Calculated properties

Y2HfFe9 (space group R-3m) was studied in DFT-r2SCAN, where its shortest Fe–Fe bond length equals 2.43 Å, its first-neighbor distance r(Hf–Fe) equals 2.93 Å and its first-neighbor distance r(Y–Fe) equals 2.95 Å.

Within DFT-r2SCAN, tetragonal Ca₂Ge₃InRh₄ (space group #115) is found to have an unscreened Drude plasma frequency ħω_p of 3.86 eV, a minimum unscreened plasma energy over polarizations of 3.30 eV, a lowest plasmon energy of 13.50 eV, a localized surface plasmon resonance quality factor −ε1/ε2 at 633 nm of 0.39, a solar absorptance of an opaque sample of 39 % and a T_lum (film thickness 10 nm) of 31 %.

MgPd7As2 (space group I4/mmm) was studied in DFT-r2SCAN, where its plasma frequency equals 4.17 eV, its root-mean-square Fermi velocity equals 6.23 ×10⁵ m/s, its product of electrical resistivity ρ and carrier mean free path λ equals 20.0 ×10⁻¹⁶ Ω m², its min. plasma freq. equals 4.04 eV, its maximum plasma frequency equals 4.41 eV and its resistivity–mean free path product along the best axis equals 18.1 ×10⁻¹⁶ Ω m².

Within DFT-r2SCAN, GaHf3N2 (space group P63/mmc) (remark: metallic, and in good metals electrons carry most of the heat) is found to have a K/G of 1.52, a longitudinal sound velocity of 5.46 km s⁻¹, a shear wave velocity of 3.23 km s⁻¹, an average sound velocity of 3.58 km s⁻¹, a θ_Debye of 442 K and a minimum lattice contribution to the thermal conductivity of 1.1 W m-1 K-1.

Within r2SCAN+SOC, monoclinic KS₂O₃ (potassium tetrathionate) (space group #9) is found to have an electronic band gap at the r2SCAN+SOC level of 4.16 eV.

Zr2MoGa2 (space group P4/mbm) was studied in DFT-r2SCAN, where its partial DOS of Zr 4d states at EF per eV and Zr atom equals 0.60, its partial DOS of Mo 4d states at EF per eV and Mo atom equals 1.14, its partial DOS of Ga 4s states at EF per eV and Ga atom equals 0.004 and its partial DOS of Ga 4p states at EF per eV and Ga atom equals 0.15.

Within r2SCAN+rVV10, RbAgMnSe2 (space group Cmme) is found to have a me* along a of 0.56 m_0, an electron m* (∥ b) of 0.58 m_0 and an electron mass parallel to the c-axis of 0.63 m_0.

Within DFT-r2SCAN, tetragonal CN₄Th₂ (space group #139) is found to have an electron effective mass in the ab plane of 0.48 m_0 and an electron mass parallel to the c-axis of 2.4 m_0.

Within r2SCAN+U, orthorhombic LuMn₂O₅ (space group #55) is found to have a largest local spin moment inside an integration sphere of 3.27 μ_B and a ΔE (lowest non-altermagnetic order minus lowest altermagnetic order) of -4.5 meV per magnetic atom.

trigonal Co₈La₃Mg (space group #156) was studied in DFT-r2SCAN, where its partial DOS of La 5d states at EF per eV and La atom equals 0.43, its partial DOS of La 4f states at EF per eV and La atom equals 0.089 and its partial DOS of Co 3d states at EF per eV and Co atom equals 0.60.

hexagonal AlNiTb (space group #189) was studied in DFT-r2SCAN, where its formation energy per atom equals -0.61 eV/atom.

monoclinic Pd₂Pt₅Zn₂ (space group #12) was studied in DFT-r2SCAN, where its (ρλ)_max (worst transport axis) equals 15.9 ×10⁻¹⁶ Ω m².